Calculated properties

CdTe(110) grown on Bi2In4S9(001) | r2SCAN+rVV10 with HSE06 band edges (remark: this method missed its lab check) | band offset CBM(CdTe) − CBM(Bi2In4S9) 0.16 eV
PbF2(111) grown on hexagonal MoS2(0001) | r2SCAN+rVV10 with HSE06 band edges (remark: this method missed its lab check) | band offset CBM(PbF2) − CBM(MoS2) 2.32 eV
BP(110) grown on CaMg2Bi2(0001) | r2SCAN+rVV10 with HSE06 band edges (remark: this method missed its lab check) | band offset CBM(BP) − CBM(CaMg2Bi2) 0.10 eV
I23 Bi12GeO20(110) on P-4m2 AlInAs2(112) [zincblende (110)] | r2SCAN+rVV10 with HSE06 band edges | band offset CBM(Bi12GeO20) − CBM(AlInAs2) -0.36 eV
Ca2Si(011) grown on Bi4Ge3O12(110) | r2SCAN+rVV10 with HSE06 band edges (remark: this method missed its lab check) | band offset CBM(Ca2Si) − CBM(Bi4Ge3O12) -0.92 eV
MgSiAs2(001) grown on MgGeAs2(001), coincidence cell 2 | HSE06 (remark: not checked against measurements) | band offset CBM(MgSiAs2) − CBM(MgGeAs2) 0.06 eV
PbS(100) grown on Sr2TiO4(001) | r2SCAN+rVV10 with HSE06 band edges (remark: this method missed its lab check) | band offset CBM(PbS) − CBM(Sr2TiO4) -1.26 eV
PbBrF(001) grown on InGaO3(11-20) | r2SCAN+rVV10 with HSE06 band edges (remark: this method missed its lab check) | band offset CBM(PbBrF) − CBM(InGaO3) -0.89 eV
Bi2In4S9(100) grown on BaTe3(001) | r2SCAN+rVV10 with HSE06 band edges (remark: this method missed its lab check) | band offset CBM(Bi2In4S9) − CBM(BaTe3) -0.26 eV
cubic CdS(110) grown on PbSe(100) | r2SCAN+rVV10 with HSE06 band edges (remark: this method missed its lab check) | band offset CBM(CdS) − CBM(PbSe) 0.49 eV
SrSiO3(10-1) grown on MgB4(100) | r2SCAN+rVV10 with HSE06 band edges (remark: this method missed its lab check) | band offset CBM(SrSiO3) − CBM(MgB4) 0.14 eV
AlInP2(001) [zincblende (100)] grown on AlAs(100), coincidence cell 2 | r2SCAN+rVV10 with dielectric-dependent hybrid r2SCAN band edges (remark: not checked against measurements) | band offset CBM(AlInP2) − CBM(AlAs) 0.07 eV